Calculated properties

* (110) Ru2NiCu surface [P4/mmm, no. 123], 9.0 Å film: PBEsol DOS within ~0.2 eV of EF 1.408 states/eV per atom
* (110) La2Ni2Ga surface [Cmmm, no. 65], 11.3 Å film: r²SCAN-L DOS within ~0.2 eV of EF 0.751 states/eV per atom
* (110) MnFe2Ni surface [P4mm, no. 99], 3.4 Å film: PBEsol+SOC DOS within ~0.2 eV of EF 1.241 states/eV per atom, maximum atom-resolved spin moment 3.562 μ_B, magnitude of the largest atomic orbital magnetic moment 0.066 μ_B
* (11-20) ordered YTe0.5Se0.5 surface [P6_3/mmc, no. 194], 4.1 Å film: HSE06 DOS within ~0.2 eV of EF 0.582 states/eV per atom
* (110) Ba5Sr4Mg surface [P4/mmm, no. 123], 9.2 Å film: HISS (remark: doubtful) DOS within ~0.2 eV of EF 1.202 states/eV per atom
* MoSi2, thin (101)-oriented layer, about 12 Å thick: PBEsol DOS within ~0.2 eV of EF 0.441 states/eV per atom
* (001) BaPtAl2 surface [Cmcm, no. 63], 11.0 Å film: rMS-RPBEl DOS within ~0.2 eV of EF 0.583 states/eV per atom
* (100) Rh3Cu surface [I4/mmm, no. 139], 7.5 Å film: HSE06 DOS within ~0.2 eV of EF 0.817 states/eV per atom
* Ti2InN [R-3m], (11-20) surface, 9.2 Å film: LDA DOS within ~0.2 eV of EF 0.592 states/eV per atom
* (010) HfRh6Al5 surface [Cmmm, no. 65], 12.6 Å film: PBEsol DOS within ~0.2 eV of EF 0.438 states/eV per atom
* MgNiSi [P4/nmm, no. 129]: LDA DOS within ~0.2 eV of EF 0.505 states/eV per atom
* BaPt2Al2 [I4/mmm, no. 139]: r²SCAN+D3(BJ)+SOC DOS within ~0.2 eV of EF 0.426 states/eV per atom
* BaRhPd2Ga4 [R-3m, no. 166]: HSE06 DOS within ~0.2 eV of EF 0.374 states/eV per atom
* Fe3As [P6_3/mmc, no. 194]: BEEF-vdW DOS within ~0.2 eV of EF 0.579 states/eV per atom, degree of spin polarisation around EF -12.51 %, maximum atom-resolved spin moment 2.510 μ_B
* Hf2Ir [I4/mmm, no. 139]: HSE06 DOS within ~0.2 eV of EF 0.320 states/eV per atom, Fermi-surface average of vF 6.203 10⁵ m/s
* W2N3 [P63/mmc], sheet, 3 layers: HSE06+D3(BJ) DOS within ~0.2 eV of EF 0.280 states/eV per atom
* (001) PdAuBi4 surface [P2_1/c, no. 14], 10.2 Å film: PBEsol DOS within ~0.2 eV of EF 0.476 states/eV per atom
* (100) V2O3 surface [C2/m, no. 12], 5.0 Å film: HSE06 DOS within ~0.2 eV of EF 0.238 states/eV per atom
* Hf4MoPd3 [P4/mmm, no. 123]: vdW-DF-cx DOS within ~0.2 eV of EF 0.863 states/eV per atom
* (100) ordered Sb2Se0.5Te2.5 surface [Imm2, no. 44], 8.7 Å film: SCAN+rVV10 DOS within ~0.2 eV of EF 0.358 states/eV per atom
* Ni2AgIn2, thin (11-20)-oriented layer, about 9 Å thick, with Au for the outermost Ag: r2SCAN (remark: doubtful) DOS within ~0.2 eV of EF 0.574 states/eV per atom
* Y3AlSe2, (001) film, about 13 Å thick (on the ordered crystal's own axes): HSE12s DOS within ~0.2 eV of EF 0.157 states/eV per atom
* Ti2Ni3Cu3 [R32], (10-10) surface, 3.9 Å film: SOGGA DOS within ~0.2 eV of EF 0.825 states/eV per atom
* (110) Sc4PS4 surface [I4/m, no. 87], 11.5 Å film: HSEsol DOS within ~0.2 eV of EF 0.212 states/eV per atom
* V3W [Cmcm, no. 63]: r2SCAN DOS within ~0.2 eV of EF 1.272 states/eV per atom
* BaZn2Al5 [Immm], (100) surface, 8.5 Å film: HSE06 DOS within ~0.2 eV of EF 0.282 states/eV per atom
* Hf6CN2 [P-31m, no. 162]: HSE06 DOS within ~0.2 eV of EF 0.622 states/eV per atom
* Hf2ZnC [P6_3/mmc, no. 194]: PBEsol DOS within ~0.2 eV of EF 0.592 states/eV per atom, Voigt–Reuss–Hill shear modulus 69.14 GPa, VRH-averaged elastic modulus E 176.6 GPa, C11 273.9 GPa, C12 94.43 GPa, C13 62.07 GPa
* SrCaSi4 [P-3m1], (11-20) surface, 7.8 Å film: r2SCAN DOS within ~0.2 eV of EF 0.327 states/eV per atom
* UCoAs2 [P4/nmm, no. 129]: PBEsol DOS within ~0.2 eV of EF 1.549 states/eV per atom, degree of spin polarisation around EF 54.47 %, maximum atom-resolved spin moment 1.018 μ_B
* (100) V7Mo2 surface [C2/m, no. 12], 4.5 Å film: HISS DOS within ~0.2 eV of EF 0.614 states/eV per atom
* (11-20) Zn3Al surface [R-3m, no. 166], 5.6 Å film: r2SCAN DOS within ~0.2 eV of EF 0.319 states/eV per atom